Computed values

scalar-relativistic r²SCAN gives an isolated neutral Ca–Zr atom pair (lowest state found, E_int/Vnn, with Vnn the nuclear repulsion energy) (remark: not checked against measurements) a screening function (0.6 Å apart) of 0.0432, a screening function (0.7 Å apart) of 0.0310, a screening function (0.8 Å apart) of 0.0222 and a screening function (0.9 Å apart) of 0.0157.

r²SCAN+rVV10 predicts that wurtzite AlN with Sc on 33.3% of the cation sites ((0001) film at -2% biaxial strain, one quasi-random Al32Sc16N48 cell, uniform polarization reversal through the layered hexagonal structure) has a volume per cation site (at the transition state) of 20.28 Å³, a c/a ratio (at the transition state) of 1.434 and a theoretical band gap (at the transition state) of 1.78 eV.